{"compound": "ThMgZn4", "space_group": "P6/mmm", "method": "r2SCAN", "lightness in the CIE L*a*b* color space": 82, "CIELAB a*": 0.00, "b* (CIELAB color)": 0.00, "chroma C*": 0.00}
{"compound": "Rh3Ir", "space_group": "Cmmm", "method": "r2SCAN", "lightness in the CIE L*a*b* color space": 92, "CIELAB a*": -1, "b* (CIELAB color)": 3, "chroma C*": 3}
{"compound": "Pt4Zn5Ga2", "space_group": "P2/m", "method": "r2SCAN", "lightness in the CIE L*a*b* color space": 78, "CIELAB a*": 2, "b* (CIELAB color)": 6, "chroma C*": 6}
{"compound": "NpSi", "space_group": "Cmcm", "method": "r2SCAN", "lightness in the CIE L*a*b* color space": 73, "CIELAB a*": 0.00, "b* (CIELAB color)": -1, "chroma C*": 1}
{"compound": "Sc3IrGa2", "space_group": "P4/mmm", "method": "r2SCAN", "lightness in the CIE L*a*b* color space": 80, "CIELAB a*": 0.00, "b* (CIELAB color)": 3, "chroma C*": 3}
{"compound": "ZrPdCuAl", "space_group": "F-43m", "method": "r2SCAN", "lightness in the CIE L*a*b* color space": 71, "CIELAB a*": 3, "b* (CIELAB color)": 3, "chroma C*": 4}
{"compound": "Zr2Ir3Ge", "space_group": "R-3m", "method": "r2SCAN", "lightness in the CIE L*a*b* color space": 78, "CIELAB a*": -1, "b* (CIELAB color)": 5, "chroma C*": 5}
{"compound": "rhombohedral Dy2Zn17", "method": "r2SCAN", "lightness in the CIE L*a*b* color space": 81, "CIELAB a*": 2, "b* (CIELAB color)": -6, "chroma C*": 6}
{"compound": "LaPdAl3", "space_group": "I-4m2", "method": "r2SCAN", "lightness in the CIE L*a*b* color space": 76, "CIELAB a*": 0.00, "b* (CIELAB color)": -5, "chroma C*": 5}
{"compound": "NiRh4CuGa2", "space_group": "P4/mmm", "method": "r2SCAN", "lightness in the CIE L*a*b* color space": 81, "CIELAB a*": 1, "b* (CIELAB color)": 3, "chroma C*": 3}
{"compound": "Ca3Hf2TiAs6", "space_group": "C2/m", "method": "r2SCAN", "lightness in the CIE L*a*b* color space": 67, "CIELAB a*": 7, "b* (CIELAB color)": 2, "chroma C*": 7}
{"compound": "ZrMn4P2", "space_group": "P42/mnm", "method": "r2SCAN", "lightness in the CIE L*a*b* color space": 77, "CIELAB a*": 0.00, "b* (CIELAB color)": 2, "chroma C*": 2}
{"compound": "La6BiP2Te3", "space_group": "C2/m", "method": "r²SCAN+rVV10", "lightness in the CIE L*a*b* color space": 59, "CIELAB a*": -1, "b* (CIELAB color)": -6, "chroma C*": 6}
{"compound": "LaYBi2", "space_group": "R-3m", "method": "r²SCAN+rVV10", "lightness in the CIE L*a*b* color space": 69, "CIELAB a*": 1, "b* (CIELAB color)": -1, "chroma C*": 1}
{"compound": "MoNiPd4", "space_group": "P2/m", "method": "r2SCAN", "lightness in the CIE L*a*b* color space": 87, "CIELAB a*": 0.00, "b* (CIELAB color)": 2, "chroma C*": 2}
{"compound": "Zr6IrPd", "space_group": "I4/mmm", "method": "r2SCAN", "lightness in the CIE L*a*b* color space": 83, "CIELAB a*": 1, "b* (CIELAB color)": 7, "chroma C*": 7}
{"compound": "LaCu4Ge2", "space_group": "Cmmm", "method": "r2SCAN", "lightness in the CIE L*a*b* color space": 78, "CIELAB a*": -1, "b* (CIELAB color)": 5, "chroma C*": 5}
{"compound": "Ba3Pt2In3", "space_group": "Cmcm", "method": "r2SCAN", "lightness in the CIE L*a*b* color space": 72, "CIELAB a*": 4, "b* (CIELAB color)": 2, "chroma C*": 5}
{"compound": "Ba2Ag4InGa3", "space_group": "P-4m2", "method": "r2SCAN", "lightness in the CIE L*a*b* color space": 86, "CIELAB a*": -4, "b* (CIELAB color)": 7, "chroma C*": 8}
{"compound": "SrPd2Al8", "space_group": "C2/m", "method": "r2SCAN", "lightness in the CIE L*a*b* color space": 80, "CIELAB a*": 2, "b* (CIELAB color)": -1, "chroma C*": 2}
{"compound": "BaYPdS3", "space_group": "Cmcm", "method": "r2SCAN", "lightness in the CIE L*a*b* color space": 51, "CIELAB a*": -3, "b* (CIELAB color)": -3, "chroma C*": 4}
{"compound": "Mg2AgAu4Sn", "space_group": "R-3m", "method": "r2SCAN", "lightness in the CIE L*a*b* color space": 91, "CIELAB a*": -1, "b* (CIELAB color)": 0.00, "chroma C*": 1}
{"compound": "Sr2PdAu4Ge3", "space_group": "P-4m2", "method": "r2SCAN", "lightness in the CIE L*a*b* color space": 78, "CIELAB a*": 0.00, "b* (CIELAB color)": -4, "chroma C*": 4}
{"compound": "SrBiPtO6", "space_group": "P312", "method": "r2SCAN", "lightness in the CIE L*a*b* color space": 49, "CIELAB a*": -10, "b* (CIELAB color)": -2, "chroma C*": 10}
{"compound": "Ni8PtSi4B2", "space_group": "I-42m", "method": "r2SCAN", "lightness in the CIE L*a*b* color space": 76, "CIELAB a*": 0.00, "b* (CIELAB color)": 3, "chroma C*": 3}
{"compound": "LuNi4B", "space_group": "P6/mmm", "method": "r2SCAN", "lightness in the CIE L*a*b* color space": 83, "CIELAB a*": 0.00, "b* (CIELAB color)": 2, "chroma C*": 2}
{"compound": "Ni3Pd3Sn2", "space_group": "Pmmm", "method": "r2SCAN", "lightness in the CIE L*a*b* color space": 85, "CIELAB a*": -1, "b* (CIELAB color)": 7, "chroma C*": 7}
{"compound": "Ti2RhIr", "space_group": "Fm-3m", "method": "r2SCAN", "lightness in the CIE L*a*b* color space": 72, "CIELAB a*": -2, "b* (CIELAB color)": -4, "chroma C*": 5}
{"compound": "Pt2Ag4Au5", "space_group": "C2/m", "method": "r2SCAN", "lightness in the CIE L*a*b* color space": 84, "CIELAB a*": 1, "b* (CIELAB color)": 8, "chroma C*": 8}
{"compound": "Ta3Ru2Pt", "space_group": "Cmmm", "method": "r2SCAN", "lightness in the CIE L*a*b* color space": 79, "CIELAB a*": -1, "b* (CIELAB color)": -2, "chroma C*": 3}
{"compound": "Ti2NiB2", "space_group": "Cmmm", "method": "r2SCAN", "lightness in the CIE L*a*b* color space": 76, "CIELAB a*": -1, "b* (CIELAB color)": -1, "chroma C*": 1}
{"compound": "La2Pt3AgGe4", "space_group": "P-4m2", "method": "r2SCAN", "lightness in the CIE L*a*b* color space": 72, "CIELAB a*": 2, "b* (CIELAB color)": 1, "chroma C*": 2}